| compound | symmetry | case | functional | remark | result |
|---|---|---|---|---|---|
| monoclinic Cd$_3$HgSeTe$_3$ | Cm | - | DFT-HSE06 | - | atomic volume 34 A^3/atom |
| monoclinic HfCs$_2$F$_4$Br$_2$ | C2/m | biaxially strained by +2% in the (001) plane | DFT-r2SCAN | - | atomic volume 29 A^3/atom |
| monoclinic Bi$_4$Sc$_2$Ba$_3$ | C2/m | biaxially strained by -0.75% in the (100) plane | DFT-r2SCAN | doubtful | hole eff. mass (directional harmonic avg.) 0.920 mₑ |
| monoclinic KCs$_2$HS$_2$O$_8$ | C2/m | - | r²SCAN+D3(BJ)-ATM | - | m$_e$* 0.49 mₑ |
| 1T-ZrSe2 | P-3m1 | at 0.5 GPa | optB88-vdW | - | bulk elastic modulus 39 GPa |
| TiSn3S7Se | R3m | -1% uniaxial strain along [0001] | B1WC | - | calculated lowest direct band-gap energy E$_{dir}$ 1.383 eV |
| orthorhombic Pd$_3$Co$_5$ | Pmm2 | - | EAM (force field) | without LO-TO splitting | highest Γ-point phonon frequency 275 1/cm |
| trigonal NiPt$_2$Ti$_3$Si$_3$ | P3m1 | uniaxially strained by -1% along [11$\bar{2}$0] | LAK | - | calculated lowest direct band-gap energy E$_{dir}$ 1.438 eV |
| Al2TeO6 | P-31m | - | DFT-PBEsol | - | Debye temperature from elastic constants 852.0 K |
| rhombohedral SnIn$_2$SrO$_6$ | R$\bar{3}$ | biaxially strained by +0.5% in the (0001) plane | DFT-r2SCAN | - | total energy per atom referenced to zero strain 0.611 meV per atom; avg. in-plane stress (+ = tension) 1.491 GPa |
| hexagonal LiICl$_2$ | P6$_3$/mmc | pressurized to 2 GPa | N12-SX | - | calculated lowest direct band-gap energy E$_{dir}$ 1.833 eV; hole eff. mass (directional harmonic avg.) 0.801 mₑ; median ħω of optical transitions 9.125 eV |
| Sr2CuCrO3S | Pmmn | spins up-up-down-down | WC+U | - | magnetization M 0.0 μB/atom |
| CrP2 | P63/mmc | - | DFT-HSE06 | - | formation enthalpy 0.0 eV per atom |
| monoclinic IrCo$_3$Ge$_4$ | C2/m | - | DFT-r2SCAN | - | formation enthalpy -0.1 eV per atom |
| NbRe | Cmmm | - | DFT-PBEsol | - | atomic volume 16 A^3/atom |
| monoclinic Cd$_2$Pb$_2$SSe$_3$ | Cm | - | DFT (LDA) | - | hole eff. mass (directional harmonic avg.) 0.427 mₑ |
| tetragonal AlCd$_2$NaTe$_4$ | I$\bar{4}$2m | - | PBE0 | - | atomic volume 35 A^3/atom |
| CsRbZn2SbP | P-3m1 | - | DFT-PBEsol | - | atomic volume 31 A^3/atom |
| Ag2TeBr6 | R-3 | - | rev-vdW-DF2 | - | atomic volume 29 A^3/atom |
| monoclinic Mg$_2$Sr$_3$P$_4$ | C2/m | - | MACE-MPA-0 (machine-learned potential) | - | formation enthalpy -1.0 eV per atom |
| tetragonal Al$_5$Co$_4$Mn | P4/mmm | - | DFT-PBEsol | - | atomic volume 11 A^3/atom |
| tetragonal La$_3$O$_4$At | P4/mmm | - | r²SCAN+rVV10 | - | calculated lowest direct band-gap energy E$_{dir}$ 3.344 eV |
| rhombohedral TaLaSr$_2$O$_6$ | R$\bar{3}$ | in the unit cell of Ba$_2$LaTaO$_6$ | DFT-HSE06 | - | mean nearest-neighbour (NN) spacing 2.170 Å; average Sr-site bond length (3 nearest neighbors) 2.564 Å |
| cubic Cu$_7$Rh | Fm$\bar{3}$m | biaxially strained by +2% in the (001) plane | GFN1-xTB (tight binding) | - | atomic volume 14 A^3/atom |